| formula | space group | system | functional | phonon frequency below which 50% of the heat is carried for a grain size of 100 nm [cm^-1] | phonon frequency below which 90% of the heat is carried for a grain size of 100 nm [cm^-1] |
|---|---|---|---|---|---|
| BaMnP2S8 | P-3, #147 | T/K = 600 | r2SCAN | 51 | 220 |
| KCuGaF6 | P21/c | at 300 K | r2SCAN | 56 | 440 |
| CdIn2SnAs4 | I-42m | at 600 K | r2SCAN+rVV10 | 41 | 108 |
| thulium pentaphosphide (TmP5) | P21/m, #11 | T/K = 300 | r2SCAN | 72 | 179 |